LC-ωPBE-D3(BJ)/SMD//B3LYP-D4 with no outer waters predicts that the aqueous half-reaction [Mo(OH)4(H2O)2] + H⁺ + e⁻ ⇌ [Mo(OH)3(H2O)3] (remark: the same calculation in ωB97M-V/SMD missed its lab check; the method's mean absolute error on like measurements is 0.44 V) has a standard electrode potential vs SHE of -0.35 V. r2SCAN+rVV10 predicts that Al/Ta co-substituted rutile TiO2 (1 Al and 1 Ta per 8 f.u., each replacing one Ti) (pseudomorphic (110) film on RuO2, lowest-energy arrangement identified, monoclinic Cm) (remark: not checked against measurements; for one orientation of the dopants) has an effective number of nearest neighbors around Al of 6, a maximum aluminum offset with respect to its site in the ideal structure of 0.04 angstrom, an avg. bond distance for Ta of 1.983 angstrom, a shortest Ta bond length of 1.915 angstrom, an effective number of nearest neighbors around Ta of 5.9 and a maximum tantalum offset with respect to its site in the ideal structure of 0.07 angstrom. r2SCAN meta-GGA predicts that a Zn atom (bonded to 3 O; to 4 O without the defect; 1.48 Å from the defect) at an O vacancy holding one H (charge -1; as H on metal; the missing O was bonded to 1 In and 3 Zn; nearest metals Zn at 1.5 Å, Zn at 1.7 Å, Zn at 1.8 Å, Zn at 2.6 Å and Zn at 2.9 Å) in amorphous oxide of In and Zn in the atomic ratio 1:3 (remark: not checked against measurements; a learned potential made the glass; metals trap two of the electrons, and in HSE06 such forms are almost never as stable as charge +1; without the cell's charged background, about 0.2 eV higher per unit of positive charge; with the core hole its sign may differ) has a Zn 1s BE shift (initial state only) vs. mean Zn BE of the defect-free film of 0.74 eV and a defect-induced initial-state shift in the Zn 1s binding energy of the same atom of 0.65 eV. B2GP-PLYP-D3(BJ)//ωB97X-D3(BJ) gives the gas-phase ion-pair formation e⁻ + AlMe(hfac) → AlMe⁺ + hfac⁻ + e⁻ (hfac: hexafluoroacetylacetonato) (remark: not checked against measurements) a 0 K thermochemical limit for the reaction of 8.91 eV. B2GP-PLYP-D3(BJ)//ωB97X-D3(BJ) gives dissociative electron attachment to gas-phase BOCl2 yielding Cl⁻ and BOCl (remark: not checked against measurements) a 0 K thermochemical limit for the reaction of -2.57 eV. ωB97X-D3(BJ) gives the product complex of the gas-phase protolysis IrF6 + HN(CH3)2 → Ir(N(CH3)2)F5 + HF (quartet state) a ΔS with respect to the free reactants at 298 K and 1 bar of -115.4 J/(mol K), a Hirshfeld charge of the first reactant fragment of -0.51 e and a sum of atomic spin populations over the first reactant of 2.09. rev-vdW-DF2//r2SCAN+rVV10 gives the reaction HF(g) → HF(surface, split or whole) on reorganized form of the bare monoclinic HfO2 (001) facet after HF adsorption to a coverage of 2.8 nm⁻² (1.05 nm² surface cell) (remark: not checked against measurements; a rebuilt layer, which a real surface needn't reach) an average reaction energy from zero to this coverage of -2.26 eV and a mean reaction energy between 0.9 nm⁻² and this coverage of -2.06 eV. r2SCAN+rVV10//rev-vdW-DF2 gives CH3C(CH2)N* → CH3C(CH)N* + H* on Ni(111) (remark: not checked against measurements) a reaction energy relative to isolated adsorbed species, without coadsorbate interactions of -0.07 eV.